First-principles data

* LaTiO3 (P-1): HISS+SOC electronic density of states near the Fermi level (within about 0.4 eV) 0.089 states/eV per atom
* MgZrGa6 (P4/mmm), neutral Mg-on-Ga antisite (site 1 of 2), 32-atom cell: HSE06 electronic density of states near the Fermi level (within about 0.4 eV) 0.308 states/eV per atom
* ZrV2Te6, ultrathin sheet: r2SCAN+D3(BJ)-ATM work function 5.32 eV
* RuCu (P-6m2, No. 187), (11-20) surface, 3.9 Å thick layer: r²SCAN electronic density of states near the Fermi level (within about 0.2 eV) 1.504 states/eV per atom
* CrAg7 (Fm-3m), neutral Ag-on-Cr antisite, 32-atom cell: HSEsol electronic density of states near the Fermi level (within about 0.4 eV) 0.252 states/eV per atom, spin polarization near EF -4.93 %, total magnetic moment per cell 13.77 Bohr magnetons, highest spin moment of any atom 4.260 Bohr magnetons
* Cs2TlMnCl6 (Fm-3m, No. 225), (110) surface, 11.2 Å thick layer: HSE06 (remark: doubtful: it includes the strain energy of another functional's geometry) γ_surf 0.14 J m-2
* Ba2CuZn (Amm2), (110) surface, 9.8 Å film: r²SCAN electronic density of states near the Fermi level (within about 0.2 eV) 0.947 states/eV per atom
* NaCaClBr2 (Cmcm, No. 63), Te dopant on a Br site, 1 out of 12: SCAN0 computed energy separation between the highest filled and lowest empty states 3.055 eV, total magnetic moment per cell 1 Bohr magnetons, highest spin moment of any atom 0.594 Bohr magnetons
* NbW6Mo (P4/mmm), Sc substituting for Nb, 1 in 4: vdW-DF2 (remark: doubtful: it includes the strain energy of another functional's geometry) energy of substitution 0.39 eV
* Au5BiS4 (P-1, No. 2), As dopant on a S site (2-fold site), 1 out of 12: HSE06 (remark: doubtful: it includes the strain energy of another functional's geometry) energy of substitution 0.92 eV
* In2ZrTe3 (C2/m), (010) surface, 12.8 Å film: HSE06 ionization energy 4.67 eV
* Mg3IrAu2 (P4/mmm, No. 123), In dopant on a Mg site (next to 4 Au, 4 Ir and 6 Mg), 1 out of 12: r2SCAN+SOC (remark: doubtful: the k-mesh, or the interpolation on it, may be too coarse) electronic density of states near the Fermi level (within about 0.4 eV) 0.280 states/eV per atom
* CaV2O6 (C2/m, No. 12), Re dopant on a vanadium site, doped with 16.7% rhenium: LDA (remark: doubtful: the moment doesn't fit the electron count, so bands are partly filled on this k-mesh) total magnetic moment per cell 1.464 Bohr magnetons, highest spin moment of any atom 0.468 Bohr magnetons
* MgVO3 (Cmcm), Ni substituting for V, 1 in 6: vdW-DF (remark: doubtful: the moment doesn't fit the electron count, so bands are partly filled on this k-mesh) total magnetic moment per cell 6.527 Bohr magnetons, highest spin moment of any atom 1.738 Bohr magnetons
* Pb2Bi2S3Po2 (P-3m1), P substituting for Po, 1 in 8: HSE06 computed maximum gap around the Fermi energy 0.572 eV, computed energy separation between the highest filled and lowest empty states 0.000 eV
* Hf3N4 (R-3m, No. 166), (11-20) surface, 6.8 Å thick layer: PBEsol ionization energy 3.89 eV
* FrYO2 (P6_3/mmc, No. 194): HSE06 computed energy band gap 3.98 eV
* Mg2Pt (I4/mcm, No. 140), (101) surface, 10.5 Å thick layer: LDA work function 4.03 eV
* pyrite-type PbO2 (Pa-3, No. 205), (110) surface, 3.8 Å thick layer: r²SCAN electron affinity (EA) 6.37 eV
* La2Au (Pnma, No. 62), (001) surface, 9.4 Å thick layer: r2SCAN+SOC work function 2.51 eV
* MnGa4 (R-3m, No. 166): PBEsol+DMFT largest screened d-shell local moment in the paramagnetic phase 0.662 Bohr magnetons, max. instantaneous d moment 1.987 Bohr magnetons
* Mg2GeO4 (Fd-3m, No. 227), Lu dopant on a Mg site, 1 out of 8: r²SCAN length of lattice vector a 8.398 Å, mean dopant–neighbour distance over the 6 closest atoms 2.173 Å, change in average atomic volume 5.556 %
* Ba2Au4ZnGa3 (C222, No. 21), Al dopant on a Ga site (4-fold site), 1 out of 9: r2SCAN+rVV10 electronic density of states near the Fermi level (within about 0.4 eV) 0.505 states/eV per atom
* Cu2SiS2Se (Imm2, No. 44): PBEsol Hill-averaged shear modulus GH 35.13 GPa, Young's modulus (Voigt–Reuss–Hill average) 92.92 GPa, isotropic Poisson ratio (VRH) 0.322, polycrystalline longitudinal sound velocity 5.433 km/s, polycrystalline shear wave velocity 2.782 km/s
* CrNi6Sn (P4/mmm, No. 123), Mn dopant on a Cr site, 1 out of 4: r2SCAN+rVV10 highest spin moment of any atom 3.685 Bohr magnetons
* Ta2Si (I4/mcm, No. 140), Ni dopant on a Ta site, 1 out of 16: SOGGA11 electronic density of states near the Fermi level (within about 0.4 eV) 0.588 states/eV per atom
* Ti2TaRu6Al3 (P-3m1, No. 164): r²SCAN electronic density of states near the Fermi level (within about 0.4 eV) 0.663 states/eV per atom
* δ-Ni2Al3 (P-3m1): MEAM (force field) V/N 14.0 Å^3/atom
* NiCuIn4, (101) slab, slab thickness ca. 7 Å, Miller indices {111} in the underlying cubic lattice, Sn substitution at the outermost In positions: HISS computed energy band gap 0.00 eV
* Y3AlC3 (Pmma, No. 51), Cd dopant on an Al site, 1 out of 4: r²SCAN electronic density of states near the Fermi level (within about 0.4 eV) 0.293 states/eV per atom
* La2Au3ZnGa4 (P-4m2, No. 115), neutral La-on-Ga antisite (site 3 of 3), relative to the pure elements, supercell of 30 atoms: r²SCAN ΔEf 1.80 eV
* K2BaCr2O8 (R-3m): r²SCAN length of lattice vector a 5.707 Å, lattice parameter c 21.56 Å